Task: estimate the PBEsol result for silicon at the coincidence-lattice interface between Cu(111) and the C-terminated (-1-1-1) face of cubic 3C-SiC (one solute atom per 0.72 nm², matched at 13:9 surface cells, rotated by 13.9°, SiC strained by -1.4% and -1.4%) (remark: the same calculation in r2SCAN missed its lab check; an idealized interface, with no sites tried inside the SiC; includes a transfer of charge that parted faces wouldn't have).
Answer: solute-induced change in the work of separation per solute atom in the Rice-Wang model, solute on the SiC side after fracture (negative = embrittling) -1.28 eV

Q: What does PBEsol give for Zn at the Σ5 (001) twist grain boundary in bcc Mo (one solute atom per 0.99 nm²) (remark: only its sign in r2SCAN was checked against measurements)?
A: The free-surface minus interface segregation energy per solute atom (Rice-Wang, negative = embrittling), with the most stable site on either fracture surface is -1.27 eV.

Task: estimate the r2SCAN result for S at the Σ13 (431)[-111] symmetric tilt grain boundary in fcc Cu (one solute atom per 0.98 nm²) (remark: only its sign was checked against measurements).
Answer: free-surface minus interface segregation energy per solute atom (Rice-Wang, negative = embrittling), with the most stable site on either fracture surface -1.52 eV and ΔW_sep per unit area with the solute on its preferred fracture surface, at the most stable site -0.25 J/m²

Q: What does RPBE give for Cl substituting for Si at the coincidence interface of Si-terminated NiSi2(111) with Ti-terminated TiN(111) (one solute atom per 0.88 nm², matched at 7:12 surface cells, rotated by 10.9°, TiN strained by -2.8% and -2.8%) (remark: the same calculation in r2SCAN missed its lab check; an idealized interface, with no sites tried inside the TiN; the conductor would break within itself first)?
A: The solute-induced change in the work of separation per solute atom in the Rice-Wang model, solute on the NiSi2 side after fracture (negative = embrittling) is -1.52 eV.

Task: estimate the r2SCAN result for Cl on the Si site at the Σ11 (113)[1-10] symmetric tilt grain boundary in fluorite CoSi2 (one solute atom per 0.94 nm²) (remark: not checked against measurements; may not be fully relaxed; the host has moments that may be an artifact; the fracture surfaces are metastable).
Answer: solute-induced change in the work of separation per solute atom in the Rice-Wang model, solute staying where cleavage leaves it (negative = embrittling) -3.41 eV, areal change in separation energy caused by the solute, with no solute rearrangement to other sites on the fracture surface -0.58 J/m² and FS segregation energy of the solute from a substitutional site in bulk CoSi2, solute remaining at the site exposed by cleavage (negative = bound) -4.66 eV

Q: What does r2SCAN give for substitutional P on Sc sites at the Al3Sc(111)/TiN(111) interface (Ti-terminated TiN) (one solute atom per 0.87 nm², matched at 1:4 surface cells, rotated by 0°, TiN strained by -3.4% and -3.4%) (remark: this method missed its lab check; an idealized interface, with no sites tried inside the TiN; the conductor would break within itself first)?
A: The solute-induced change in the work of separation per solute atom in the Rice-Wang model, solute on the TiN side after fracture (negative = embrittling) is -0.38 eV and the change in work of separation per unit area, solute on the TiN fracture surface is -0.07 J/m².

Task: estimate the RPBE result for interstitial N at the coincidence interface of tetragonal MoSi2(110) with Ti(0001) (one solute atom per 0.71 nm², matched at 4:9 surface cells, rotated by 0.1°, Ti strained by 2.8% and 2.5%) (remark: the same calculation in r2SCAN missed its lab check; an idealized interface, with no sites tried inside the Ti; the conductor would break within itself first).
Answer: solute-induced change in the work of separation per solute atom in the Rice-Wang model, solute on the MoSi2 side after fracture (negative = embrittling) 0.90 eV

Task: estimate the r2SCAN result for Ir-substituting Cl at the [001] symmetric tilt Σ5 (310) grain boundary in CsCl-type IrAl (1 solute atom per 0.85 nm²) (remark: not checked against measurements).
Answer: solute-induced change in the work of separation per solute atom in the Rice-Wang model, solute staying where cleavage leaves it (negative = embrittling) -3.77 eV, areal change in separation energy caused by the solute, with no solute rearrangement to other sites on the fracture surface -0.71 J/m² and FS segregation energy of the solute from a substitutional site in bulk IrAl, solute remaining at the site exposed by cleavage (negative = bound) -6.02 eV